compound; functional; remark; result
interstitial H in amorphous In-Ga-Zn oxide (In:Ga:Zn = 3:1:2); HSE06 (relaxed in HSE06) + transition-state theory with r2SCAN prefactors; "a learned potential made the glass; the activation energy is too high, to judge by measurements"; sample-to-sample standard deviation of the diffusion activation energy, charge +1, 100–400 °C 0.16 eV
an O vacancy in amorphous In-Zn oxide (In:Zn = 1:2); HSE06 (relaxed in HSE06) + transition-state theory with r2SCAN prefactors; "a learned potential made the glass; not checked against measurements"; sample-to-sample standard deviation of the diffusion activation energy, charge +2, 100–400 °C 0.14 eV
H_i in amorphous Ga2O3; DD-PBE0 + transition-state theory with r2SCAN prefactors; "a learned potential made the glass; the activation energy is too high, to judge by measurements"; sample-to-sample standard deviation of the diffusion activation energy, charge +1, 100–400 °C 0.23 eV
interstitial H in amorphous In-Ga-Mg oxide (In:Ga:Mg = 1:1:1); HSE06 (relaxed in HSE06) + transition-state theory with r2SCAN prefactors; "a learned potential made the glass; the activation energy is too high, to judge by measurements on In-Ga-Zn oxides"; sample-to-sample standard deviation of the diffusion activation energy, charge +1, 100–400 °C 0.35 eV
oxygen vacancy in amorphous gallium–zinc oxide (Ga:Zn atomic ratio 1:5); HSE06 (relaxed in HSE06) + transition-state theory with r2SCAN prefactors; "a learned potential made the glass; not checked against measurements"; sample-to-sample standard deviation of the diffusion activation energy, charge +2, 100–400 °C 0.14 eV
interstitial H in amorphous InGaZnO4 (cooled at 3 K/ps); HISS + transition-state theory with r2SCAN prefactors; "a learned potential made the glass; the activation energy is too high, to judge by measurements"; sample-to-sample standard deviation of the diffusion activation energy, charge +1, 100–400 °C 0.16 eV
H interstitial in amorphous In-Sn-O (In:Sn = 9:1); r2SCAN + transition-state theory; "a learned potential made the glass; the activation energy is too high, to judge by measurements on In-Ga-Zn oxides"; sample-to-sample standard deviation of the diffusion activation energy, charge +1, 100–400 °C 0.10 eV